{"formula": "amorphous HfO2 with 6.7 OH per nm²", "case": "reaction O-H* + HfCp(NMe2)3 → O-Hf(C5H5)(NMe2)2* + HNMe2 (HfCp(NMe2)3 = (cyclopentadienyl)tris(dimethylamido)hafnium) at a full inhibitor layer of 1-hexyne (bound by BuCCH + OH* → C6H9* + H2O; 5.0 per nm²), 1.19 nm² cell, gas at 10 Pa", "xc": "transition-state theory on HSE06-D3(BJ)//r2SCAN+rVV10", "remark": "not checked against measurements; from a constrained structure, not a true saddle; one patch of a glass that a learned potential made; the final products' energy is unknown; with estimated vibrations", "lg(r_net / s⁻¹) per site, competing pathways excluded, T = 150 °C": -94.1, "lg(r_net / s⁻¹) per site, competing pathways excluded, T = 250 °C": -77.5, "lg(r_net / s⁻¹) per site, competing pathways excluded, T = 350 °C": -66.2}